Li₃SbNi₂O₆ (C2/m), (010) slab, 8.9 Å thick layer | mTASK | maximum local spin moment: 1.699 Bohr magnetons